Computed values

According to DFT (r2SCAN), La2IrPd (P4/mmm) has a volume of 23.9 Å³/atom. At the MACE-MPA-0+D3(BJ) (machine-learned potential) level, monoclinic Li2 Na2 O1 S3 Zr1 (Cm) shows a volume of 17.1 Å³/atom. According to DFT-PBEsol, tetragonal Co4 Ga3 Ta1 (I4/mmm) has a volume of 12.1 Å³/atom. According to DFT (r2SCAN), FePtCo2Mn8 (Pm) (remark: doubtful) has a volume of 14.1 Å³/atom. At the SG4 level, orthorhombic Bi1 La2 Sb1 Sc1 Zr1 (Imm2) shows a volume of 28.0 Å³/atom. At the DFT (r2SCAN) level, monoclinic Cd1 Cl1 O2 Sb1 (P2_1/m) shows a volume of 18.2 Å³/atom. According to DFT-PBEsol, tetragonal Ag1 Ga3 La2 Pt4 (P-4m2) has a volume of 19.3 Å³/atom. At the hybrid DFT (HSE06) level, orthorhombic Po2 Rb3 Se2 Ta1 (Fmm2) shows a volume of 42.7 Å³/atom. According to r²SCAN+SOC, monoclinic Cu2 Pt3 Ti1 (P2/m) has a volume of 13.9 Å³/atom. At the DFT-PBEsol level, orthorhombic Co1 Ge1 Ti1 (Pnma) shows a volume of 13.4 Å³/atom. According to DFT-PBEsol, tetragonal P1 Sn1 Sr4 (P4/mmm) has a volume of 35.8 Å³/atom. At the PET-OMat-S (machine-learned potential) level, hexagonal As1 In3 P2 (P6_3mc) shows a volume of 27.5 Å³/atom. At the r²SCAN+rVV10 level, tetragonal Ge1 Th2 (I4/mcm) shows a volume of 27.6 Å³/atom. According to HISS, hexagonal Cu2 In3 Ti3 (P-62m) (remark: doubtful) has a volume of 17.6 Å³/atom. At the DFT-PBEsol level, Co2Pt3Cu (P4/mmm) shows a volume of 13.1 Å³/atom. According to DFT (LDA), monoclinic Ca1 Cl2 S1 Sr1 (P2/m) has a volume of 25.6 Å³/atom. At the hybrid DFT (HSE06) level, rhombohedral Al3 Hf1 Zn3 (R-3m) shows a volume of 18.3 Å³/atom. According to DFT-PBEsol, monoclinic As4 Cd1 Ge1 Pb1 Zn1 (C2) has a volume of 25.6 Å³/atom. According to DFT (r2SCAN), orthorhombic As2 Ba1 Ir1 Ni1 (F222) has a volume of 21.0 Å³/atom. At the r²SCAN+D3(BJ)-ATM level, orthorhombic Al5 Au1 Pt1 Sr1 (Imm2) shows a volume of 19.0 Å³/atom. According to DFT-PBEsol, HfTi3W4As8 (Cm) has a volume of 16.6 Å³/atom. At the SOGGA level, monoclinic Pb4 S1 Se3 Sn1 Te1 (Pm) shows a volume of 28.1 Å³/atom. At the DFT-PBEsol level, orthorhombic Fe2 Ru4 Si3 Ti3 (Imm2) shows a volume of 12.5 Å³/atom. According to DFT-PBEsol, monoclinic Cd1 Cs1 Cu1 S1 Se1 (C2/m) has a volume of 27.4 Å³/atom. At the SevenNet-l3i5 (machine-learned potential) level, NbPd4 (I4/m) shows a volume of 15.8 Å³/atom. According to DFT (r2SCAN), trigonal Nb3 O15 Sr5 V1 (P3m1) has a volume of 13.0 Å³/atom. At the DFT-PBEsol level, monoclinic H2 Hf1 Se2 (C2/m) (remark: doubtful: it relaxed to a cell whose proportions differ from the given one's by over 8%) shows a volume of 22.3 Å³/atom. At the DFT (r2SCAN) level, monoclinic In2 Se2 Te6 Zn5 (Cm) shows a volume of 29.6 Å³/atom. At the hybrid DFT (HSE06) level, trigonal Br1 Ca2 H3 (P-3m1) shows a volume of 15.1 Å³/atom. According to DFT (r2SCAN), tetragonal As4 La2 Zn1 (P-4m2) has a volume of 23.9 Å³/atom. At the DFT (r2SCAN) level, orthorhombic Ag5 Sc6 Sn1 (Immm) shows a volume of 20.4 Å³/atom. At the DFT (r2SCAN) level, orthorhombic ordered Ba1.5Sr0.5Sb2O7 (Amm2) shows a volume of 14.7 Å³/atom.